DFT results

* Sc$_{2}$Sb$_{2}$S$_{3}$Te$_{3}$, 2D slab: PBE (remark: doubtful) electron affinity χ 4.78 eV
* BN (boron nitride), neutral Vac$_{\mathrm{B}}$ defect in a sheet, 32-atom cell: r2SCAN electron affinity χ 5.90 eV